{"formula": "SrAl2NbO6", "sg": "P4/mmm", "xc": "PBE", "energy of formation [eV per atom]": -2.50}
{"formula": "Cr₂AlNbTe₆", "sg": "R3", "xc": "PET-OMat-S (machine-learned potential)", "energy of formation [eV per atom]": -0.27}
{"formula": "tin ditelluride", "sg": "I4̄2d", "xc": "revPBE", "remark": "doubtful: it includes the strain energy of another functional's geometry", "energy of formation [eV per atom]": -0.07}
{"formula": "Hf₃S₅Se", "sg": "P3m1", "xc": "PBE", "remark": "doubtful: it includes the strain energy of another functional's geometry", "energy of formation [eV per atom]": -1.54}
{"formula": "WNbSSe₃", "sg": "P3m1", "xc": "r2SCAN", "remark": "doubtful: it includes the strain energy of another functional's geometry", "energy of formation [eV per atom]": -0.85}
{"formula": "WSn₄S₁₀", "sg": "P3̄m1", "xc": "LDA", "remark": "doubtful: it includes the strain energy of another functional's geometry", "energy of formation [eV per atom]": -0.47}
{"formula": "Hg₃S₂Se", "sg": "P3m1", "xc": "PET-MAD-S 1.6 (machine-learned potential)", "energy of formation [eV per atom]": -0.23}
{"formula": "Ti₃VC₂N₂", "sg": "R3̄m", "xc": "PET-OMAD-S (machine-learned potential)", "energy of formation [eV per atom]": -1.38}
{"formula": "Ga4BAs2Sb3", "sg": "R3m", "xc": "PET-MAD-S 1.6 (machine-learned potential)", "energy of formation [eV per atom]": -0.14}
{"formula": "Y₄Te₃", "sg": "R3̄m", "xc": "optB88-vdW", "energy of formation [eV per atom]": -1.21}
{"formula": "ordered GaP₀.₆Sb₀.₄", "sg": "R3m", "xc": "WC", "energy of formation [eV per atom]": -0.21}
{"formula": "YScIn₂N₄", "sg": "Pmmm", "xc": "PET-MAD-S 1.6 (machine-learned potential)", "energy of formation [eV per atom]": -1.00}